Simulation summary

When monoclinic BeMgS<sub>2</sub> (Cm) is calculated with r2SCAN, the second-order elastic constant C<sub>44</sub> is 35.4 GPa, the second-order elastic constant C<sub>55</sub> is 40.9 GPa, the second-order elastic constant C<sub>66</sub> is 25.4 GPa, the second-order elastic constant C<sub>15</sub> is 2.4 GPa, the second-order elastic constant C<sub>25</sub> is 9.3 GPa and the second-order elastic constant C<sub>35</sub> is -13.1 GPa.